DFT results

Within RPBE, cubic Cu₂Te is found to have a formation enthalpy of 0.08 eV per atom. When Cu2Te (phase not stated) is measured, the formation enthalpy is -10 kcal/mol (298 K).
trigonal Mg₅HgSe₅Te in No. 156 was studied in PET-OMat-S (machine-learned potential), where its formation enthalpy equals -1.00 eV per atom.
monoclinic KCuH₂O₂ in No. 5 was studied in MACE-MPA-0+D3(BJ) (machine-learned potential), where its formation enthalpy equals -1.09 eV per atom.
Within DFT-PBE, 4H-SiC in P63mc (started as P63mc (form 2)) is found to have a formation enthalpy of -0.27 eV per atom. In the lab, SiC (P63mc) shows a formation enthalpy of -66.6 kJ/mol (4H).
Within DFT-PBE, cubic GaSb in No. 225 is found to have a formation enthalpy of 0.04 eV per atom. When GaSb (F-43m) is measured, the formation enthalpy is -41.86 kJ/mol (298 K).
Within WC, trigonal SnGeSi₂O₈ in No. 143 (remark: doubtful: it includes the strain energy of another functional's geometry) is found to have a formation enthalpy of -2.08 eV per atom.
Within rev-vdW-DF2, TeMoO6 in P21/m is found to have a formation enthalpy of -1.34 eV per atom.
orthorhombic Ti₄VN₅ in No. 71 was studied in vdW-DF2, where its formation enthalpy equals -1.79 eV per atom.
Within DFT-PBE, cubic V₆AlSb in No. 200 is found to have a formation enthalpy of -0.17 eV per atom.
rhombohedral AuBiTeSe in No. 160 was studied in DFT-r2SCAN, where its formation enthalpy equals -0.10 eV per atom.
IrPt2CuAl2 in P-4m2 was studied in DFT-PBEsol, where its formation enthalpy equals -0.25 eV per atom.
hexagonal WReS₄ in No. 187 was studied in SevenNet-l3i5 (machine-learned potential) (remark: doubtful: it includes the strain energy of another functional's geometry), where its formation enthalpy equals -0.56 eV per atom.
trigonal PdPt₂ in No. 164 was studied in DFT-PBE, where its formation enthalpy equals -0.02 eV per atom.
orthorhombic TiNbSi₄ in No. 22 was studied in PET-MAD-S 1.6 (machine-learned potential), where its formation enthalpy equals -0.54 eV per atom.
tetragonal RbAu₃BrICl₂ in No. 123 was studied in DFT-PBEsol, where its formation enthalpy equals -0.24 eV per atom.
Within SevenNet-l3i5 (machine-learned potential), CdZn2O3 in C2 is found to have a formation enthalpy of -1.28 eV per atom.